Simulation summary

The (100) surface of InAlN2 (Pna21) (8.6 Å film) was studied in PBEsol, where its mean distance to the closest neighbouring atom equals 1.894 angstrom, its vertical distance between the film's topmost and bottommost nuclei equals 6.823 angstrom and its separation of the closest pair of atoms equals 1.766 angstrom.

A freestanding sheet of B<sub>4</sub>P<sub>3</sub>N was studied in PBE, where its mean distance to the closest neighbouring atom equals 1.650 angstrom, its out-of-plane distance between the outermost atoms equals 0.000 angstrom, its cell length a equals 6.093 angstrom, its average nearest-neighbor distance around N (CN = 3) equals 1.525 angstrom and its average nearest-neighbor distance around P (CN = 3) equals 1.845 angstrom.

Within PBEsol, a (100) film of CoCu4 (about 7 Å thick ({211} on the underlying cubic axes), with Al for the outermost Cu) is found to have a mean distance to the closest neighbouring atom of 2.463 angstrom, an out-of-plane distance between the outermost atoms of 6.535 angstrom and a nearest-neighbour distance from a substitution site to the rest of the slab of 2.451 angstrom.

Within PBEsol, a (110)-oriented B2 nickel monoaluminide surface (Pm-3m) (18.2 Å thick) is found to have a mean distance to the closest neighbouring atom of 2.457 angstrom, a vertical distance between the film's topmost and bottommost nuclei of 16.35 angstrom and a separation of the closest pair of atoms of 2.391 angstrom.

Within rVV10, a freestanding sheet of boron nitride (BN) (P-6m2) (layer count 2) is found to have a mean distance to the closest neighbouring atom of 1.454 angstrom, an out-of-plane distance between the outermost atoms of 3.354 angstrom and an average spacing between neighboring layers of 3.353 angstrom.

Within PBEsol, the (110) surface of CoAg2Cu (P4mm) (5.8 Å film) is found to have a mean distance to the closest neighbouring atom of 2.506 angstrom, a vertical distance between the film's topmost and bottommost nuclei of 4.213 angstrom and a separation of the closest pair of atoms of 2.350 angstrom.

Within PBE, the (110) surface of AlTaO4 (C2/m) (3.6 Å film) is found to have a mean distance to the closest neighbouring atom of 1.854 angstrom, a vertical distance between the film's topmost and bottommost nuclei of 2.984 angstrom and a separation of the closest pair of atoms of 1.825 angstrom.

A freestanding sheet of In<sub>6</sub>Se<sub>5</sub>S (Cm) (layer count 2) was studied in PBE+D3(BJ), where its mean distance to the closest neighbouring atom equals 2.624 angstrom, its out-of-plane distance between the outermost atoms equals 13.71 angstrom and its average spacing between neighboring layers equals 8.294 angstrom.

a (001)-oriented GaAlS<sub>3</sub> surface (C2/m) (20.6 Å thick) was studied in PBE, where its mean distance to the closest neighbouring atom equals 2.309 angstrom, its vertical distance between the film's topmost and bottommost nuclei equals 19.45 angstrom and its separation of the closest pair of atoms equals 2.262 angstrom.

Within PBE, the (11-20) surface of Pb4S3Se (R-3m) (8.6 Å film) is found to have a mean distance to the closest neighbouring atom of 2.774 angstrom, a vertical distance between the film's topmost and bottommost nuclei of 6.557 angstrom and a separation of the closest pair of atoms of 2.750 angstrom.

The (010) face of distrontium silicide (Sr<sub>2</sub>Si) (Pnma) (10.2 Å thick) was studied in PBEsol, where its mean distance to the closest neighbouring atom equals 3.079 angstrom, its vertical distance between the film's topmost and bottommost nuclei equals 8.400 angstrom and its separation of the closest pair of atoms equals 3.016 angstrom.

A sheet of HgSO4 (Pmn21) (1 layer) was studied in PBE+D3(BJ), where its mean distance to the closest neighbouring atom equals 1.601 angstrom, its out-of-plane distance between the outermost atoms equals 3.722 angstrom, its cell length a equals 5.055 angstrom and its lattice parameter b equals 6.369 angstrom.

a (010)-oriented LiAgTa<sub>2</sub>Te<sub>6</sub> surface (C2/m) (3.7 Å thick) was studied in PBEsol, where its mean distance to the closest neighbouring atom equals 2.719 angstrom, its vertical distance between the film's topmost and bottommost nuclei equals 3.288 angstrom and its separation of the closest pair of atoms equals 2.587 angstrom.

Within PBEsol, the (001) face of tantalum diarsenide (TaAs<sub>2</sub>) (C2/m) (6.7 Å thick) is found to have a mean distance to the closest neighbouring atom of 2.546 angstrom, a vertical distance between the film's topmost and bottommost nuclei of 5.138 angstrom and a separation of the closest pair of atoms of 2.458 angstrom.

Within PBEsol, the (111) face of gold (Au) (4.7 Å thick) is found to have a mean distance to the closest neighbouring atom of 2.902 angstrom, a vertical distance between the film's topmost and bottommost nuclei of 2.427 angstrom and a separation of the closest pair of atoms of 2.902 angstrom.

a (110)-oriented ordered Hf<sub>0.5</sub>Zr<sub>0.5</sub>N surface (P4/mmm) (9.1 Å thick) was studied in PBE, where its mean distance to the closest neighbouring atom equals 2.198 angstrom, its vertical distance between the film's topmost and bottommost nuclei equals 6.979 angstrom and its separation of the closest pair of atoms equals 2.109 angstrom.

The (11-20) face of sodium yttrium sulfide (NaYS<sub>2</sub>) (R-3m) (3.9 Å thick) was studied in r2SCAN, where its mean distance to the closest neighbouring atom equals 2.607 angstrom, its vertical distance between the film's topmost and bottommost nuclei equals 2.152 angstrom and its separation of the closest pair of atoms equals 2.563 angstrom.

Within PBEsol, a (100) thin film of hafnium monosilicide (HfSi) (thickness ≈ 10 Å, Zr substituted for the outermost Hf) is found to have a mean distance to the closest neighbouring atom of 2.545 angstrom, an out-of-plane distance between the outermost atoms of 8.796 angstrom and a nearest-neighbour distance from a substitution site to the rest of the slab of 2.603 angstrom.

a (11-20)-oriented hexagonal lithium peroxide surface (7.9 Å thick) was studied in PBE, where its mean distance to the closest neighbouring atom equals 1.752 angstrom, its vertical distance between the film's topmost and bottommost nuclei equals 6.340 angstrom and its separation of the closest pair of atoms equals 1.545 angstrom.

The (100) surface of PdAu (P4/nmm) (8.6 Å film) was studied in PBE, where its mean distance to the closest neighbouring atom equals 2.760 angstrom, its vertical distance between the film's topmost and bottommost nuclei equals 7.114 angstrom and its separation of the closest pair of atoms equals 2.714 angstrom.

The (100) surface of Al3PAs2 (I-4m2) (9.9 Å film) was studied in LDA, where its mean distance to the closest neighbouring atom equals 2.382 angstrom, its vertical distance between the film's topmost and bottommost nuclei equals 8.397 angstrom and its separation of the closest pair of atoms equals 2.325 angstrom.

Within PBEsol, the (100) surface of HfSiO4 (Pmn21) (8.9 Å film) is found to have a mean distance to the closest neighbouring atom of 1.790 angstrom, a vertical distance between the film's topmost and bottommost nuclei of 7.992 angstrom and a separation of the closest pair of atoms of 1.624 angstrom.

The (10-11) surface of AlCu (R-3m) (7.2 Å film) was studied in PBE, where its mean distance to the closest neighbouring atom equals 2.481 angstrom, its vertical distance between the film's topmost and bottommost nuclei equals 5.941 angstrom and its separation of the closest pair of atoms equals 2.473 angstrom.

a (100)-oriented Cd<sub>3</sub>SSe<sub>2</sub> surface (Imm2) (8.6 Å thick) was studied in r2SCAN, where its mean distance to the closest neighbouring atom equals 2.539 angstrom, its vertical distance between the film's topmost and bottommost nuclei equals 6.932 angstrom and its separation of the closest pair of atoms equals 2.478 angstrom.

a (11-20)-oriented In<sub>4</sub>NP<sub>2</sub>As surface (R3m) (10.2 Å thick) was studied in PBE, where its mean distance to the closest neighbouring atom equals 2.420 angstrom, its vertical distance between the film's topmost and bottommost nuclei equals 9.161 angstrom and its separation of the closest pair of atoms equals 2.091 angstrom.

The (100) surface of Si2CGe (Pmn21) (6.7 Å film) was studied in PBE, where its mean distance to the closest neighbouring atom equals 1.986 angstrom, its vertical distance between the film's topmost and bottommost nuclei equals 6.473 angstrom and its separation of the closest pair of atoms equals 1.791 angstrom.

A freestanding sheet of In<sub>2</sub>GaSe<sub>2</sub>S (Cm) (layer count 2) was studied in PBE+D3(BJ), where its mean distance to the closest neighbouring atom equals 2.526 angstrom, its out-of-plane distance between the outermost atoms equals 13.64 angstrom and its average spacing between neighboring layers equals 8.182 angstrom.

Within PBEsol, the (010) surface of Cd3HgTe4 (Cm) (4.6 Å film) is found to have a mean distance to the closest neighbouring atom of 2.739 angstrom, a vertical distance between the film's topmost and bottommost nuclei of 2.838 angstrom and a separation of the closest pair of atoms of 2.736 angstrom.

The (101) face of cupric oxide (CuO) (P4<sub>2</sub>/mmc) (5.0 Å thick) was studied in PBEsol, where its mean distance to the closest neighbouring atom equals 1.848 angstrom, its vertical distance between the film's topmost and bottommost nuclei equals 3.540 angstrom and its separation of the closest pair of atoms equals 1.824 angstrom.

Within PBE, a (11-20)-oriented Cd<sub>2</sub>ZnTe<sub>3</sub> surface (P3m1) (9.1 Å thick) is found to have a mean distance to the closest neighbouring atom of 2.732 angstrom, a vertical distance between the film's topmost and bottommost nuclei of 7.580 angstrom and a separation of the closest pair of atoms of 2.627 angstrom.

A freestanding sheet of Cd<sub>2</sub>PCl (P3m1) (layer count 3) was studied in PBE+D3(BJ), where its mean distance to the closest neighbouring atom equals 2.547 angstrom, its out-of-plane distance between the outermost atoms equals 17.56 angstrom and its average spacing between neighboring layers equals 6.879 angstrom.

The (0001) surface of Ir3Pt (P63/mmc) (9.0 Å film) was studied in PBEsol, where its mean distance to the closest neighbouring atom equals 2.699 angstrom, its vertical distance between the film's topmost and bottommost nuclei equals 6.744 angstrom and its separation of the closest pair of atoms equals 2.686 angstrom.